Computed values

According to r2SCAN on r2SCAN+rVV10 geometries, a surface Ni atom (bonded to H, 6 Al and 4 Ni, and to Si of the adsorbate; level with the adsorbate-free surface's top heavy atom; one of 2 alike) beside intact adsorbed SiH4 on clean NiAl(110) surface (coverage 1.08 per nm²) (remark: partly dissociated, with a bond stretched by over 18%) has a Bader charge of Ni (ground state) of -1.35 e and a Bader charge of Ni (with the core hole, counting its charge) of -0.58 e.
According to r2SCAN on r2SCAN+rVV10 geometries, a surface Ni atom (bonded to 4 Si, and to C of the adsorbate; level with the adsorbate-free surface's top heavy atom) beside reacted CF3COOH (split into OH (on Si) and C2F3O (on Ni and Si)) on clean NiSi(010) surface (indexed in Pnma with b as the shortest axis) (coverage 0.89 per nm²) (remark: the thin slab distorts; the surface is metastable, as it has a lower form; other products may be lower) has a Bader charge of Ni (ground state) of -0.39 e and a Bader charge of Ni (with the core hole, counting its charge) of -0.04 e.